DFT results

Calculations on zinc thallium antimonide (Zn2TlSb2) (I4cm) with r2SCAN meta-GGA yield a density of 7.30 g/cm^3, a formation energy ΔEcp relative to the most competing phases of 36 meV atom⁻¹, a cohesive energy Ec of 2.06 eV/atom and a density of states at the Fermi level of 0.50 per eV per atom.
Calculations on Sn2Sb2Te3Se2 (P-3m1) with r2SCAN+rVV10 yield a density of 6.21 g/cm^3, a formation energy ΔEcp relative to the most competing phases of 51 meV atom⁻¹, a cohesive energy Ec of 3.06 eV/atom and a density of states at the Fermi level of 0.04 per eV per atom.
Calculations on the K-Cu-Sn compound K4Cu3Sn20 (R3) with GGA-PBEsol yield a density of 5.37 g/cm^3 and a density of states at the Fermi level of 0.34 per eV per atom.
With r2SCAN+rVV10, we obtain for Zn2(BO3)(OH) (P21) a density of 3.83 g/cm^3, a formation energy ΔEcp relative to the most competing phases of 29 meV atom⁻¹ and a cohesive energy Ec of 4.78 eV/atom.
Calculations on zirconium niobium phosphide (Zr2NbP3) (P63/mmc) with GGA-PBEsol yield a density of 5.88 g/cm^3 and a density of states at the Fermi level of 0.57 per eV per atom.
Calculations on AsF3 (Pna21) with r2SCAN meta-GGA yield a density of 3.26 g/cm^3, a formation energy ΔEcp relative to the most competing phases of 6 meV atom⁻¹ and a cohesive energy Ec of 3.64 eV/atom.
With r2SCAN+rVV10, we obtain for hexagonal antiperovskite LiBa3N a density of 3.59 g/cm^3, a cohesive energy Ec of 3.02 eV/atom and a density of states at the Fermi level of 0.60 per eV per atom.
Calculations on erbium cobalt silicide (ErCoSi2) (Cmcm) with r2SCAN+rVV10 yield a density of 7.51 g/cm^3, a formation energy ΔEcp relative to the most competing phases of 6 meV atom⁻¹ and a density of states at the Fermi level of 0.43 per eV per atom.
Calculations on TiSnO4 (C2/m) with r2SCAN+rVV10 yield a density of 5.12 g/cm^3, a formation energy ΔEcp relative to the most competing phases of 78 meV atom⁻¹ and a cohesive energy Ec of 5.89 eV/atom.
With r2SCAN+rVV10, we obtain for Zn2SbBF4 (P212121) a density of 3.98 g/cm^3 and a cohesive energy Ec of 4.01 eV/atom.
Calculations on lithium silver cobalt fluoride (LiAg2CoF6) (P-1) with r2SCAN+U yield a density of 5.02 g/cm^3.
Calculations on Li2MgSiS4 (I-42m) with r2SCAN meta-GGA yield a density of 2.02 g/cm^3, a formation energy ΔEcp relative to the most competing phases of 14 meV atom⁻¹ and a cohesive energy Ec of 4.00 eV/atom.
Calculations on potassium sodium vanadium oxide (KNa2VO4) (P21/m) with r2SCAN meta-GGA yield a density of 2.78 g/cm^3 and a cohesive energy Ec of 4.72 eV/atom.
Calculations on TlSn2SbS4 (Cm) with r2SCAN meta-GGA yield a density of 5.28 g/cm^3, a formation energy ΔEcp relative to the most competing phases of 25 meV atom⁻¹ and a cohesive energy Ec of 3.30 eV/atom.
With GGA-PBEsol, we obtain for potassium actinium oxide (KAcO2) (P63/mmc) a density of 6.22 g/cm^3.
With GGA-PBE, we obtain for tantalum cobalt silicide (Ta2Co2Si) (Immm) a density of 12.15 g/cm^3, a formation energy ΔEcp relative to the most competing phases of 99 meV atom⁻¹, a cohesive energy Ec of 6.62 eV/atom and a density of states at the Fermi level of 0.85 per eV per atom.
With r2SCAN+rVV10, we obtain for cesium gold selenide (CsAuSe) (P63/mmc) a density of 7.26 g/cm^3, a formation energy ΔEcp relative to the most competing phases of 86 meV atom⁻¹, a cohesive energy Ec of 3.20 eV/atom and a density of states at the Fermi level of 0.03 per eV per atom.
With r2SCAN meta-GGA, we obtain for the Ra-Au compound RaAu (Fm-3m) a density of 8.86 g/cm^3, a cohesive energy Ec of 3.15 eV/atom and a density of states at the Fermi level of 0.558 per eV per atom.
With r2SCAN+rVV10, we obtain for Ca2CuPBr2 (P63/mmc) a density of 3.77 g/cm^3, a formation energy ΔEcp relative to the most competing phases of 20 meV atom⁻¹ and a cohesive energy Ec of 4.14 eV/atom.
With r2SCAN+rVV10, we obtain for silver scandium sulfide (AgScS2) (P3m1) (no spin) a density of 4.37 g/cm^3 and a cohesive energy Ec of 4.81 eV/atom.
With r2SCAN meta-GGA, we obtain for lithium zirconium sulfide (LiZrS2) (R-3m) a density of 3.81 g/cm^3, a formation energy ΔEcp relative to the most competing phases of 16 meV atom⁻¹ and a density of states at the Fermi level of 0.35 per eV per atom.
With GGA-PBE, we obtain for LuOs3B2 (P6/mmm) a density of 15.96 g/cm^3, a formation energy ΔEcp relative to the most competing phases of 92 meV atom⁻¹, a cohesive energy Ec of 7.30 eV/atom and a density of states at the Fermi level of 0.46 per eV per atom.
With r2SCAN+rVV10, we obtain for praseodymium yttrium chloride (PrYCl6) (P-6) a density of 3.74 g/cm^3 and a formation energy ΔEcp relative to the most competing phases of 7 meV atom⁻¹.
Calculations on cesium indium bromide (CsInBr3) (P21/c) with r2SCAN+rVV10 yield a density of 4.39 g/cm^3, a formation energy ΔEcp relative to the most competing phases of 21 meV atom⁻¹ and a cohesive energy Ec of 2.99 eV/atom.
With GGA-PBE, we obtain for the Ti-Au-Zn compound TiAu2Zn (Fm-3m) a density of 12.65 g/cm^3, a formation energy ΔEcp relative to the most competing phases of -2 meV atom⁻¹, a cohesive energy Ec of 3.48 eV/atom and a density of states at the Fermi level of 0.56 per eV per atom.
With r2SCAN meta-GGA, we obtain for Th4SbTe3 (Im-3m) a density of 10.33 g/cm^3, a formation energy ΔEcp relative to the most competing phases of 25 meV atom⁻¹, a cohesive energy Ec of 5.32 eV/atom and a density of states at the Fermi level of 0.50 per eV per atom.
Experiment gives NiSb2 (nisbite, Pnnm) a density of 8 g/cm³ (calculated from X-ray cell). With r2SCAN meta-GGA, we obtain for NiSb2 (Pa-3) a density of 8.13 g/cm^3, a cohesive energy Ec of 3.40 eV/atom and a density of states at the Fermi level of 0.289 per eV per atom.
With r2SCAN meta-GGA, we obtain for MoO2F2·H2O (P21/m) a density of 2.84 g/cm^3, a formation energy ΔEcp relative to the most competing phases of -7 meV atom⁻¹ and a cohesive energy Ec of 4.49 eV/atom.
With r2SCAN meta-GGA, we obtain for potassium palladium oxide (K2Pd3O4) (Fmmm) a density of 5.06 g/cm^3 and a cohesive energy Ec of 3.70 eV/atom.
With r2SCAN meta-GGA, we obtain for CoIrB2 (Pmc21) a density of 12.70 g/cm^3, a formation energy ΔEcp relative to the most competing phases of 103 meV atom⁻¹, a cohesive energy Ec of 6.23 eV/atom and a density of states at the Fermi level of 0.20 per eV per atom.
With optB86b-vdW, we obtain for Bi2AsS2 (C2/m) a density of 7.21 g/cm^3 and a formation energy ΔEcp relative to the most competing phases of 25 meV atom⁻¹.
With r2SCAN+rVV10, we obtain for TiNF (Pmmn) a density of 3.94 g/cm^3, a formation energy ΔEcp relative to the most competing phases of 58 meV atom⁻¹ and a cohesive energy Ec of 6.05 eV/atom.